Formula, Symmetry, Case, Method, Remark, Smallest-magnitude principal value of the ¹⁴N hyperfine tensor [MHz], ¹⁴N HFC principal value Aii (second largest in magnitude) [MHz], A(¹⁴N) principal value (largest in magnitude) [MHz], Core-polarization contribution to the ¹⁴N isotropic hyperfine coupling constant [MHz]
beta-Si3N4, "P6_3/m, hexagonal", "Ge-for-Si substitution, charge -1, spin 1/2, about Cs symmetry, nucleus: N with 2 Si at 1.70 Å and 1 Ge at 1.88 Å, 1.88 Å from the atom with the most spin", HSE06, this charge is never the stable one, 18.8, 19.1, 23.0, -0.73